formula; space group; theory; result
NbMgLaBaO6; F-43m; r²SCAN; "electron density of states mass 5.9 m_e; effective density of conduction states at 300 K 3.6e+20 per cm³; distance to the next conduction band 0.21 eV; hole mass 2.1 m_e; hole density of states mass 7.4 m_e; effective density of valence states at 300 K 5e+20 per cm³"
Sn2ZnBeAs4; I-42m; r²SCAN; "electron density of states mass 0.22 m_e; effective density of conduction states at 300 K 2.7e+18 per cm³; distance to the next conduction band 1.78 eV; hole mass 0.31 m_e; hole density of states mass 0.67 m_e; effective density of valence states at 300 K 1.4e+19 per cm³"
PaLiCs2Se4; P2/m; r2SCAN+rVV10; "electron density of states mass 12 m_e; effective density of conduction states at 300 K 9.9e+20 per cm³; distance to the next conduction band 0.01 eV; hole mass 1.4 m_e; hole density of states mass 2.5 m_e; effective density of valence states at 300 K 9.8e+19 per cm³"
InLuF6; Fm-3m; r²SCAN; "electron density of states mass 0.60 m_e; effective density of conduction states at 300 K 1.2e+19 per cm³; distance to the next conduction band 3.48 eV; hole mass 6.4 m_e; hole density of states mass 28 m_e; effective density of valence states at 300 K 3.7e+21 per cm³"
MnFrF3; R-3m; r2SCAN+U; "electron density of states mass 0.40 m_e; effective density of conduction states at 300 K 6.5e+18 per cm³; distance to the next conduction band of its spin 0.67 eV; hole density of states mass 33 m_e; effective density of valence states at 300 K 4.7e+21 per cm³; distance to the next valence band of its spin 0.00 eV"
Na4H2O; Pbam; r²SCAN; "electron density of states mass 0.56 m_e; effective density of conduction states at 300 K 1.1e+19 per cm³; distance to the next conduction band 0.87 eV; hole mass 3.1 m_e; hole density of states mass 15 m_e; effective density of valence states at 300 K 1.5e+21 per cm³"
In2ScTlCl6; R-3; r2SCAN+rVV10; "electron density of states mass 1.6 m_e; effective density of conduction states at 300 K 4.9e+19 per cm³; distance to the next conduction band 0.21 eV; hole mass 3.4 m_e; hole density of states mass 5.0 m_e; effective density of valence states at 300 K 2.8e+20 per cm³"
C14H12O8S; P-1; r2SCAN+rVV10; "electron density of states mass 3.8 m_e; effective density of conduction states at 300 K 1.9e+20 per cm³; distance to the next conduction band 0.53 eV; hole mass 6.2 m_e; hole density of states mass 5.0 m_e; effective density of valence states at 300 K 2.8e+20 per cm³"
K3Na2RhF9; C2/m; r²SCAN; "electron density of states mass 25 m_e; effective density of conduction states at 300 K 3.2e+21 per cm³; distance to the next conduction band of its spin 2.28 eV; hole mass 5.8 m_e; hole density of states mass 14 m_e; effective density of valence states at 300 K 1.3e+21 per cm³"
C10H9ClN4OS; P-1; r2SCAN+rVV10; "electron density of states mass 12 m_e; effective density of conduction states at 300 K 1.1e+21 per cm³; distance to the next conduction band 0.00 eV; hole mass 15 m_e; hole density of states mass 9.8 m_e; effective density of valence states at 300 K 7.7e+20 per cm³"
stannite Cu2HgSiTe4; I-42m; r2SCAN+rVV10; "electron density of states mass 0.25 m_e; effective density of conduction states at 300 K 3.2e+18 per cm³; distance to the next conduction band 1.20 eV; hole mass 0.46 m_e; hole density of states mass 1.0 m_e; effective density of valence states at 300 K 2.6e+19 per cm³"
CoCa2SbO6; P21/c; r2SCAN+U; "electron density of states mass 13 m_e; effective density of conduction states at 300 K 1.2e+21 per cm³; distance to the next conduction band of its spin 0.00 eV; hole mass 1.6 m_e; hole density of states mass 2.7 m_e; effective density of valence states at 300 K 1.1e+20 per cm³"
Sn2Zn2NaCs3; Pm; r²SCAN; "electron density of states mass 1.6 m_e; effective density of conduction states at 300 K 5.2e+19 per cm³; distance to the next conduction band 0.52 eV; hole mass 1.7 m_e; hole density of states mass 2.0 m_e; effective density of valence states at 300 K 7.3e+19 per cm³"
KSeH; P21/m; r2SCAN+rVV10; "electron density of states mass 0.38 m_e; effective density of conduction states at 300 K 5.8e+18 per cm³; distance to the next conduction band 0.41 eV; hole mass 1.5 m_e; hole density of states mass 1.8 m_e; effective density of valence states at 300 K 6.3e+19 per cm³"
ScCd2NaCl8; P2/m; r2SCAN+rVV10; "electron density of states mass 1.4 m_e; effective density of conduction states at 300 K 4.1e+19 per cm³; distance to the next conduction band 0.15 eV; hole mass 4.9 m_e; hole density of states mass 7.1 m_e; effective density of valence states at 300 K 4.8e+20 per cm³"
C4H4Br2O4; P21/c; r2SCAN+rVV10; "electron density of states mass 5.2 m_e; effective density of conduction states at 300 K 3e+20 per cm³; distance to the next conduction band 0.00 eV; hole mass 4.8 m_e; hole density of states mass 4.3 m_e; effective density of valence states at 300 K 2.2e+20 per cm³"